First-principles data

According to r²SCAN, Ra2LaIrO6 (space group Fm-3m) has an electrons per atom (filled shells, O 2p) of 5.0 and a band centre from the Fermi level (filled shells, O 2p) of -3.45 eV.